[hybrid DFT (HSE06)] tetragonal Cs2KFeF6 (space group P4/mmm, no. 123): band gap narrowing due to parallel spin alignment (HSE06) = 0.31 eV, FM-state bandgap (HSE06) = 3.56 eV